{"formula": "ringwoodite (Mg₂SiO₄)", "case": "Co on the Mg site, substituted fraction x = 1/16", "xc": "HSE", "remark": "doubtful", "theoretical widest band gap in the vicinity of the Fermi level [eV]": 2.746, "measured": "undoped Mg2SiO4 (forsterite, Pnma): band gap 8.4 eV (single crystal)"}